| Crystal | Space group | Theory | Result |
|---|---|---|---|
| CeBaLiS₃ | No. 63 | r2SCAN+rVV10 shifted to the HSE06 gap | n∞ 2.10; optical permittivity ε_opt 4.40; refractive index n (λ = 589 nm) 2.16; birefringence Δn at long wavelengths 0.060; optical anisotropy Δn (589 nm) 0.066; energy at which direct absorption first reaches 1 per micrometre 3.06 eV |
| CuRbICl₆ | No. 5 | r2SCAN+rVV10 shifted to the HSE06 gap | n∞ 1.92; optical permittivity ε_opt 3.67; refractive index n (λ = 589 nm) 2.01; birefringence Δn at long wavelengths 0.519; optical anisotropy Δn (589 nm) 0.621; Vd 12 |
| melilite-type FeBa₂Ge₂O₇ | - | r2SCAN+U shifted to the HSE06 gap | n∞ 1.78; optical permittivity ε_opt 3.16; refractive index n (λ = 589 nm) 1.81; birefringence Δn at long wavelengths 0.027; optical anisotropy Δn (589 nm) 0.026; energy at which direct absorption first reaches 1 per micrometre 3.87 eV |
| Rb2Se3O7 | P-1 | r2SCAN shifted to the HSE06 gap | n∞ 1.74; optical permittivity ε_opt 3.03; refractive index n (λ = 589 nm) 1.77; birefringence Δn at long wavelengths 0.120; optical anisotropy Δn (589 nm) 0.132; Vd 32 |
| AgSbSe₂F₆ | No. 15 | r2SCAN shifted to the HSE06 gap | n∞ 1.83; optical permittivity ε_opt 3.35; refractive index n (λ = 589 nm) 1.90; birefringence Δn at long wavelengths 0.083; optical anisotropy Δn (589 nm) 0.091; Vd 15 |
| MgPbF₆ | No. 148 | r2SCAN shifted to the HSE06 gap | n∞ 1.51; optical permittivity ε_opt 2.29; refractive index n (λ = 589 nm) 1.53; birefringence Δn at long wavelengths 0.001; optical anisotropy Δn (589 nm) 0.001; Vd 46 |
| C₂₀H₁₈O₂ | No. 2 | r2SCAN+rVV10 shifted to the HSE06 gap | n∞ 1.77; optical permittivity ε_opt 3.14; refractive index n (λ = 589 nm) 1.81; birefringence Δn at long wavelengths 0.212; optical anisotropy Δn (589 nm) 0.236; Vd 28 |
| EuIBr | Pnma | r2SCAN+rVV10 shifted to the HSE06 gap | n∞ 2.02; optical permittivity ε_opt 4.09; refractive index n (λ = 589 nm) 2.08; birefringence Δn at long wavelengths 0.015; optical anisotropy Δn (589 nm) 0.019; Vd 25 |